Simulation summary

compound	space group	case	theory	remark	substitution energy E$_{sub}$ [eV]
GeMoSiTi	Pmm2	Al$_{Ge}$ defect, 1 out of 8	HSE	-	0.15
ordered Ga$_{0.25}$Al$_{0.75}$N	P$\bar{4}$m2	Zn$_{Al}$ defect (site 2 of 2), 1 out of 24	GGA-PBEsol	-	4.46
Ag$_{2}$AuIn	P4/mmm	Hg$_{In}$ defect, 1 out of 8	PET-MAD-S 1.6 (machine-learned potential)	-	0.34
GaIn$_{4}$Mg$_{2}$	P1	Sn$_{In}$ defect (site 8 of 8), 1 out of 16	SG4	doubtful: it includes the strain energy of another functional's geometry	-0.13
AsAuLa	P6$_{3}$/mmc	Sn$_{As}$ defect, 1 out of 8	GGA-PBEsol	-	0.58
La3NiIn5	P31m	Tl substituting for In (9-fold site), 1 in 15	GGA-PBEsol	-	0.17
La2Ir2Pt2P3	I-4m2	As substituting for P (5-fold site), 1 in 12	PET-OMat-S (machine-learned potential)	-	0.68
Mo$_{2}$O$_{8}$Zr	C2/m	Sc$_{Zr}$ defect, 1 out of 4	HSE	doubtful: it includes the strain energy of another functional's geometry	2.83